Computed values

With HSEsol, we obtain for Ca5Pb2VBr16 (Cm) a formation energy of -1.82 eV per atom. With r²SCAN+rVV10, we obtain for GdH₂Cl (R-3m, No. 166) a shear modulus of 26 GPa and a Young's modulus of 64 GPa. With r²SCAN+rVV10, we obtain for the Ba₂SiS₄ (010) surface (P2₁/m, No. 11) a surface energy of 0.51 J/m². With r²SCANh, we obtain for Y17Bi6SbO36 (P1) a net magnetic moment of 0.00 μB per atom. With r²SCAN+rVV10, we obtain for the BeSiAsP (211) surface (I2₁2₁2₁, No. 24) a surface energy of 1.29 J/m². Calculations on ScHf₄N₆ (C2/m, No. 12) with DFT (r2SCAN) yield a shear modulus of 157 GPa and a Young's modulus of 381 GPa. Calculations on CsLaTe2 (R-3m) with hybrid DFT (HSE06) yield a calculated least direct gap of 2.73 eV and a calculated band gap with spin-orbit coupling of 1.91 eV. Calculations on Cd₃Te₂Se (Cc, No. 9) with HSE06+D3 yield a volume of 31.4 Å³ per atom. Calculations on langasite-type Ba₃Ga₃NbSi₂O₁₄ with DFT (r2SCAN) yield a bulk modulus of 99 GPa. With DFT (r2SCAN), we obtain for Nd₂Ni₅Rh₅ (Pmmm, No. 47) a volume of 15.3 Å³ per atom. Calculations on SrMoO3 (Pnma) with DFT (r2SCAN) yield a largest atomic moment of 0.80 μB, a magnetisation of 0.00 T, a size of the spin polarisation at Fermi level of 0.00 % and a lead of parallel spins over the best other order of -110 meV per magnetic atom. With DFT (r2SCAN), we obtain for the Ca₂LuNbO₆ (001) surface (P2₁/c, No. 14) a surface energy of 1.25 J/m².